Calculated properties

Formula & Symmetry & System & Theory & Remark & Top optical phonon [cm-1] \\
\hline
BeMg$_3$S$_3$Se & R3m & - & PET-OMat-S (machine-learned potential) & without LO-TO splitting & 590 \\
In$_2$AlNAs$_2$ & P3m1 & - & PET-OMAD-S (machine-learned potential) & without LO-TO splitting & 497 \\
Cu$_2$YGaS$_4$ & I-4 & - & r²SCAN & without LO-TO splitting & 341 \\
CrPdNi4 & F-43m & on the lattice of WPdNi4 & HSE06 & without LO-TO splitting & 439 \\